First-principles data

trigonal Al3AsP2 (P3m1, trigonal) by PBEsol+D3(BJ) => electron band mass 0.31 mₑ
monoclinic Cs2LiGaH4F2 (C2/m, monoclinic), +2% uniaxial deformation along [001] by DFT-PBEsol => electron band mass 0.60 mₑ
orthorhombic Ba2ZrTiO6 (Amm2, orthorhombic), +3% biaxial strain in (001), no Poisson relaxation by rev-vdW-DF2 => electron band mass 1.16 mₑ
Ga4TeSeS2, sheet, isotropic in-plane strain of +1% by DFT-PBEsol => electron band mass 0.19 mₑ